La4Pt2Rh in C2/m, monoclinic by r2SCAN -> lightness (L*) 73, redness (a*) 1, CIELAB b* 2, C*_ab 2